When an O atom (bonded to 2 In and 2 Ga at 1.90 to 2.54 Å) in amorphous oxide with a metal composition of In:Ga:Zn = 3:2:1 (quenched structure 7, no defects) is calculated with r2SCAN (remark: such values missed their lab check; a learned potential made the glass), the ¹⁷O quadrupole coupling constant (C_Q) is -2.89 MHz and the EFG tensor asymmetry is 0.86.

When an O atom (bonded to 2 Ga and 1 Zn; 3.90 Å from the defect) at interstitial H (charge +1; as a hydroxyl; nearest metals Ga at 2.4 Å, Ga at 2.5 Å, Zn at 2.8 Å, Zn at 2.8 Å and Ga at 3.0 Å) in a-Ga-Zn-O (cation ratio Ga:Zn = 1:1) is calculated with r2SCAN (remark: such values missed their lab check; a learned potential made the glass), the ¹⁷O quadrupole coupling constant (C_Q) is 4.09 MHz and the EFG tensor asymmetry is 0.68.

We ran LAK on r2SCAN geometries on an O atom (bonded to 1 Ga and 3 Zn; 3.83 Å from the defect) at an O vacancy (charge 0; the missing O was bonded to 3 Ga; nearest metals Ga at 1.6 Å, Ga at 1.7 Å, Zn at 3.4 Å, Zn at 3.4 Å and Ga at 3.5 Å) in amorphous Ga-Zn oxide (Ga:Zn = 2:1) (remark: such values missed their lab check; a learned potential made the glass; includes a lasting rearrangement of the glass) and found that its ¹⁷O quadrupole coupling constant (C_Q) is 0.72 MHz.

We ran HSE06 on r2SCAN geometries on an O atom (bonded to 1 In, 1 Ga and 1 Zn; 2.69 Å from the defect) at an O vacancy holding one H (charge -1; as H on metal; the missing O was bonded to 2 In and 1 Zn; nearest metals In at 1.8 Å, In at 1.9 Å, Zn at 2.2 Å, Ga at 2.8 Å and Ga at 3.0 Å) in a-InGaZnO₄ (remark: such values missed their lab check; a learned potential made the glass; the structure isn't a minimum in HSE06; it may ionize in a larger cell; metals trap two of the electrons, and in HSE06 such forms are almost never as stable as charge +1) and found that its ¹⁷O quadrupole coupling constant (C_Q) is 4.11 MHz.

We ran r2SCAN on an O atom (bonded to 1 In and 2 Ga at 1.98 to 2.08 Å) in a-In-Ga-O (cation ratio In:Ga = 1:5) (quenched structure 7, no defects) (remark: such values missed their lab check; a learned potential made the glass) and found that its ¹⁷O quadrupole coupling constant (C_Q) is -4.13 MHz and its EFG tensor asymmetry is 0.86.

We ran HSE06 on r2SCAN geometries on an O atom (bonded to 1 In and 2 Ga at 1.86 to 2.30 Å) in amorphous In-Ga-Zn oxide (In:Ga:Zn = 2:3:1) (defect-free, quenched sample 5) (remark: such values missed their lab check; a learned potential made the glass) and found that its ¹⁷O quadrupole coupling constant (C_Q) is 6.07 MHz.

We ran r2SCAN on an O atom (bonded to 2 Ga and 1 Zn; 3.43 Å from the defect) at an O vacancy with one H 4.2 Å away (charge -1; as H on metal; the missing O was bonded to 4 Zn; the metals nearest to the vacant site are Zn at 1.5 Å, Zn at 1.7 Å, In at 2.1 Å, Zn at 2.7 Å and Zn at 3.3 Å) in amorphous oxide with a metal composition of In:Ga:Zn = 1:1:4 (remark: such values missed their lab check; a learned potential made the glass; it may ionize in a larger cell; metals trap two of the electrons, and in HSE06 such forms are almost never as stable as charge +1) and found that its ¹⁷O quadrupole coupling constant (C_Q) is 4.94 MHz and its EFG tensor asymmetry is 0.59.

We ran LAK on r2SCAN geometries on an O atom (bonded to 4 Zn; 3.38 Å from the defect) at interstitial H (charge -1; as H on metal; nearest metals Zn at 1.6 Å, Zn at 1.7 Å, Zn at 2.3 Å, Zn at 2.5 Å and Ga at 2.9 Å) in a-Ga-Zn-O (cation ratio Ga:Zn = 1:2) (remark: such values missed their lab check; a learned potential made the glass; usually not the lowest form at this charge) and found that its ¹⁷O quadrupole coupling constant (C_Q) is 3.66 MHz.

We ran r2SCAN on an O atom (bonded to 3 Ga; 2.30 Å from the defect) at an O vacancy with one H 2.0 Å away (charge -1; as H on metal; the missing O was bonded to 1 In and 2 Ga; the metals nearest to the vacant site are Ga at 1.5 Å, In at 1.6 Å, Ga at 2.3 Å, Ga at 3.3 Å and Zn at 3.6 Å) in amorphous oxide with a metal composition of In:Ga:Zn = 1:4:1 (remark: such values missed their lab check; a learned potential made the glass; metals trap two of the electrons, and in HSE06 such forms are almost never as stable as charge +1) and found that its ¹⁷O quadrupole coupling constant (C_Q) is 7.17 MHz and its EFG tensor asymmetry is 0.15.

We ran LAK on r2SCAN geometries on an O atom (bonded to 1 In and 2 Ga; 2.75 Å from the defect) at an O vacancy holding two H (charge +2; as one H on metal and a hydroxyl; the missing O was bonded to 3 Ga; nearest metals Ga at 1.8 Å, Ga at 2.3 Å, Ga at 2.7 Å, Ga at 3.0 Å and Ga at 3.0 Å) in amorphous In-Ga oxide (In:Ga = 1:2) (remark: such values missed their lab check; a learned potential made the glass) and found that its ¹⁷O quadrupole coupling constant (C_Q) is 5.00 MHz.

We ran HSE06 on r2SCAN geometries on an O atom (bonded to 3 In; 3.51 Å from the defect) at an O vacancy holding two H (charge 0; as two H on metals; the missing O was bonded to 2 In and 1 Ga; nearest metals In at 1.8 Å, In at 2.1 Å, Ga at 2.9 Å, In at 3.2 Å and In at 3.5 Å) in amorphous oxide with a metal composition of In:Ga:Zn = 10:1:1 (remark: such values missed their lab check; a learned potential made the glass) and found that its ¹⁷O quadrupole coupling constant (C_Q) is 5.14 MHz.

We ran LAK on r2SCAN geometries on an O atom (bonded to 2 In and 2 Ga; 2.90 Å from the defect) at an O vacancy (charge +2; the missing O was bonded to 4 In; nearest metals In at 2.5 Å, In at 2.6 Å, In at 2.7 Å, In at 2.8 Å and Ga at 2.9 Å) in a-In-Ga-O (cation ratio In:Ga = 3:1) (remark: such values missed their lab check; a learned potential made the glass) and found that its ¹⁷O quadrupole coupling constant (C_Q) is 2.55 MHz.

We ran LAK on r2SCAN geometries on an O atom (bonded to 2 In and 2 Ga; 3.29 Å from the defect) at an O vacancy (charge 0; the missing O was bonded to 3 In; nearest metals In at 1.7 Å, In at 2.0 Å, In at 2.2 Å, In at 3.2 Å and In at 3.3 Å) in amorphous In-Ga oxide (In:Ga = 2:1) (remark: such values missed their lab check; a learned potential made the glass; the sign means little, as η is near 1) and found that its ¹⁷O quadrupole coupling constant (C_Q) is -3.92 MHz.

When an O atom (bonded to 1 In, 1 Ga and 1 Zn; 2.71 Å from the defect) at an O vacancy (charge +2; the missing O was bonded to 2 Ga and 1 Zn; nearest metals Ga at 1.8 Å, Zn at 1.9 Å, Ga at 2.7 Å, Ga at 2.7 Å and Ga at 3.4 Å) in amorphous oxide with a metal composition of In:Ga:Zn = 2:1:1 is calculated with HSE06 on r2SCAN geometries (remark: such values missed their lab check; a learned potential made the glass), the ¹⁷O quadrupole coupling constant (C_Q) is 5.22 MHz.

When an O atom (bonded to 3 In and 1 Zn; 2.61 Å from the defect) at interstitial H (charge -1; as H on metal; nearest metals Zn at 1.7 Å, Zn at 1.8 Å, Zn at 1.9 Å, Ga at 3.5 Å and In at 3.5 Å) in amorphous oxide with a metal composition of In:Ga:Zn = 2:1:3 is calculated with HSE06 on r2SCAN geometries (remark: such values missed their lab check; a learned potential made the glass; usually not the lowest form at this charge; includes a lasting rearrangement of the glass), the ¹⁷O quadrupole coupling constant (C_Q) is 1.64 MHz.

When an O atom (bonded to 3 In and 1 Zn; 3.18 Å from the defect) at an O vacancy (charge +2; the missing O was bonded to 1 In and 3 Zn; nearest metals Zn at 2.2 Å, In at 2.2 Å, Zn at 2.3 Å, Zn at 2.3 Å and In at 2.8 Å) in amorphous oxide with a metal composition of In:Ga:Zn = 5:1:3 is calculated with HSE06 on r2SCAN geometries (remark: such values missed their lab check; a learned potential made the glass), the ¹⁷O quadrupole coupling constant (C_Q) is -3.21 MHz.

We ran HSE06 on r2SCAN geometries on an O atom (bonded to 2 In and 2 Zn; 3.78 Å from the defect) at interstitial H (charge +1; as a hydroxyl; nearest metals In at 2.6 Å, In at 2.6 Å, In at 2.7 Å, Zn at 2.8 Å and Zn at 2.9 Å) in a-In-Zn-O (cation ratio In:Zn = 2:1) (remark: such values missed their lab check; a learned potential made the glass) and found that its ¹⁷O quadrupole coupling constant (C_Q) is 3.13 MHz.

When an O atom (bonded to 1 Ga and 2 Zn at 1.81 to 1.93 Å) in a-Ga-Zn-O (cation ratio Ga:Zn = 1:5) (quenched structure 5, no defects) is calculated with HSE06 on r2SCAN geometries (remark: such values missed their lab check; a learned potential made the glass), the ¹⁷O quadrupole coupling constant (C_Q) is 4.14 MHz.

We ran r2SCAN on an O atom (bonded to 1 In and 2 Ga; 2.91 Å from the defect) at an O vacancy holding one H (charge +1; as H on metal; the missing O was bonded to 2 In and 2 Ga; nearest metals Ga at 1.6 Å, In at 2.2 Å, In at 2.3 Å, Ga at 2.6 Å and Ga at 3.6 Å) in a-In-Ga-O (cation ratio In:Ga = 1:1) (remark: such values missed their lab check; a learned potential made the glass) and found that its ¹⁷O quadrupole coupling constant (C_Q) is 6.03 MHz and its EFG tensor asymmetry is 0.20.

When an O atom (bonded to 3 Ga; 2.90 Å from the defect) at an O vacancy holding one H (charge +1; as H on metal; the missing O was bonded to 2 Ga and 1 Zn; nearest metals Ga at 1.8 Å, Ga at 2.2 Å, Zn at 2.4 Å, Ga at 2.9 Å and Ga at 3.1 Å) in a-Ga-Zn-O (cation ratio Ga:Zn = 5:1) is calculated with HSE06 on r2SCAN geometries (remark: such values missed their lab check; a learned potential made the glass), the ¹⁷O quadrupole coupling constant (C_Q) is 6.27 MHz.

We ran HSE06 on r2SCAN geometries on an O atom (bonded to 4 In at 2.16 to 2.24 Å) in amorphous oxide with a metal composition of In:Ga:Zn = 4:1:1 (quenched structure 7, no defects) (remark: such values missed their lab check; a learned potential made the glass; the sign means little, as η is near 1) and found that its ¹⁷O quadrupole coupling constant (C_Q) is 1.67 MHz.

We ran r2SCAN on an O atom (bonded to 2 Ga and 2 Zn; 3.49 Å from the defect) at an O vacancy holding one H (charge +1; as H on metal; the missing O was bonded to 2 Ga and 1 Zn; nearest metals Ga at 1.6 Å, Zn at 2.6 Å, Ga at 2.7 Å, Ga at 2.9 Å and Ga at 3.1 Å) in amorphous oxide with a metal composition of In:Ga:Zn = 1:2:1 (remark: such values missed their lab check; a learned potential made the glass) and found that its ¹⁷O quadrupole coupling constant (C_Q) is -3.27 MHz and its EFG tensor asymmetry is 0.28.

We ran r2SCAN on an O atom (bonded to 3 In and 1 Zn at 1.90 to 2.52 Å) in amorphous oxide with a metal composition of In:Ga:Zn = 1:1:2 (quenched structure 8, no defects) (remark: such values missed their lab check; a learned potential made the glass) and found that its ¹⁷O quadrupole coupling constant (C_Q) is -2.11 MHz and its EFG tensor asymmetry is 0.81.

We ran r2SCAN on an O atom (bonded to 1 In and 3 Zn; 3.38 Å from the defect) at an O vacancy (charge +2; the missing O was bonded to 2 In and 1 Zn; nearest metals Zn at 2.2 Å, In at 2.6 Å, In at 2.6 Å, Zn at 2.9 Å and In at 3.1 Å) in amorphous oxide with a metal composition of In:Ga:Zn = 3:1:2 (remark: such values missed their lab check; a learned potential made the glass) and found that its ¹⁷O quadrupole coupling constant (C_Q) is 2.66 MHz and its EFG tensor asymmetry is 0.84.

When an O atom (bonded to 2 Ga and 1 Zn; 3.79 Å from the defect) at an O vacancy (charge +2; the missing O was bonded to 2 Ga and 1 Zn; nearest metals Ga at 1.9 Å, Zn at 2.6 Å, Ga at 2.6 Å, Ga at 3.3 Å and Zn at 3.4 Å) in amorphous oxide with a metal composition of In:Ga:Zn = 1:3:2 is calculated with HSE06 on r2SCAN geometries (remark: such values missed their lab check; a learned potential made the glass), the ¹⁷O quadrupole coupling constant (C_Q) is 6.06 MHz.

We ran HSE06 on r2SCAN geometries on an O atom (bonded to 4 In; 2.64 Å from the defect) at an O vacancy (charge +2; the missing O was bonded to 3 In and 1 Zn; nearest metals In at 2.5 Å, In at 2.6 Å, Zn at 2.7 Å, In at 2.9 Å and In at 3.4 Å) in amorphous In-Ga-Zn oxide (In:Ga:Zn = 3:1:1) (remark: such values missed their lab check; a learned potential made the glass) and found that its ¹⁷O quadrupole coupling constant (C_Q) is -1.09 MHz.

When an O atom (bonded to 1 In and 3 Zn; 3.74 Å from the defect) at an O vacancy (charge +2; the missing O was bonded to 4 Zn; nearest metals Zn at 1.9 Å, Zn at 1.9 Å, Zn at 2.1 Å, Zn at 2.3 Å and Zn at 3.4 Å) in a-In-Zn-O (cation ratio In:Zn = 1:5) is calculated with LAK on r2SCAN geometries (remark: such values missed their lab check; a learned potential made the glass; includes a lasting rearrangement of the glass), the ¹⁷O quadrupole coupling constant (C_Q) is 1.43 MHz.

When an O atom (of a hydroxyl; neighbours Zn at 2.03 Å (which has 5 O), In at 2.27 Å (6 O), In at 2.36 Å (5 O); H at 0.984 Å; 0.98 Å from the defect) at interstitial H (charge +1; as a hydroxyl; nearest metals Zn at 2.5 Å, Zn at 2.6 Å, Zn at 2.6 Å, In at 2.6 Å and In at 2.8 Å) in a-In-Zn-O (cation ratio In:Zn = 1:1) is calculated with r2SCAN (remark: such values missed their lab check; a learned potential made the glass), the ¹⁷O quadrupole coupling constant (C_Q) is -5.04 MHz and the EFG tensor asymmetry is 0.38.